3C-SiC (F-43m), Cl on C's site, charge +1
functional: DFT-r2SCAN
distance of the chlorine atom from its nominal lattice position: 0.00 Å